crystal; space group; case; method; remark; result; measured
EuTi2Ir2; #139; -; r²SCAN; -; "S-wave velocity of the polycrystalline material 1.776 km s⁻¹; Debye temperature ΘD from the average sound velocity 221.1 K"; -
KBiO2; C2/c; +2% biaxial strain in the (010) plane; B1WC; -; calculated smallest direct gap 2.760 eV; -
Na4ZnAs2; #166; (0001)-plane biaxial strain: -2.4%; PET-MAD-S 1.6 (machine-learned potential); -; lowest optical-branch frequency at the BZ center (negative for an imaginary mode) 38.57 cm⁻¹; -
Nb2GaC; #160; -; vdW-DF2; -; "density of states within about 0.2 eV of the Fermi energy 0.443 states/eV per atom; mean Fermi speed 4.321 10⁵ m/s"; -
ErRh2PtB; #123; -; GGA-PBEsol; -; average volume per atom 15 Å^3/atom; -
Cd4Hg2Se2Te3S; #5; -; r2SCAN+D3(BJ); -; average volume per atom 31 Å^3/atom; -
ordered Zr0.25Ti0.75Si; #8; [100] axis strained uniaxially by -2%; HSE; -; "density of states within about 0.2 eV of the Fermi energy 0.249 states/eV per atom; E_strained − E_unstrained 3.595 meV/atom; applied uniaxial stress (σ > 0 for tension) -3.612 GPa"; -
Sc2Te; #186; -; GGA-PBEsol; -; "elastic stiffness coefficient c33 102.1 GPa; elastic stiffness coefficient c44 34.73 GPa; isotropic Poisson ratio (VRH) 0.321; vL (polycrystal) 4.394 km s⁻¹; S-wave velocity of the polycrystalline material 2.257 km s⁻¹; Debye temperature ΘD from the average sound velocity 256.5 K"; -
ordered Hf0.5Zr0.5O2; #119; (001)-plane biaxial strain: -1.5%; r²SCAN; -; "lowest optical-branch frequency at the BZ center (negative for an imaginary mode) 121.8 cm⁻¹; average lattice thermal conductivity at room temperature 10.32 W m-1 K-1; κL perpendicular to c at room temperature 12.87 W m-1 K-1; κph ∥ c at room temperature 5.212 W m-1 K-1; lattice thermal conductivity (κxx + κyy + κzz)/3 at room temperature with one isotope per element 10.37 W m-1 K-1"; -
Mg2BN2Cl; #15; -; HSE; without LO-TO splitting; highest Γ-point phonon frequency 1769 cm⁻¹; -
Mg4ZnO5; R-3m; at 12 GPa; GGA-PBEsol; -; average volume per atom 9 Å^3/atom; -
low cristobalite (SiO2); -; (001) in-plane biaxial strain of +1%, no out-of-plane cell relaxation; GW (G₀W₀@HSE06); -; calculated electronic band gap 9.1 eV; unstrained SiO2 (phase not stated): band gap 9.0 eV (indirect)
PtGeS; P213; -; GGA-PBEsol; -; ΔEf -0.7 eV per atom; -
ZrInGa2; #119; with the lattice vectors of ZrInAl2; HSE; -; "density of states within about 0.2 eV of the Fermi energy 0.266 states/eV per atom; mean Fermi speed 8.179 10⁵ m/s"; -
TaW2MoP4; #25; -; GGA-PBEsol; -; Debye temperature ΘD from the average sound velocity 486.5 K; -
TiRu7; #42; -; r²SCAN; -; "density ρ 11.44 g/cm^3; avg. NN distance rNN 2.628 Å; cell parameter a 5.448 Å; b-axis lattice constant 8.608 Å; lattice constant c 9.351 Å; average Ti-site bond length (12 nearest neighbors) 2.691 Å"; -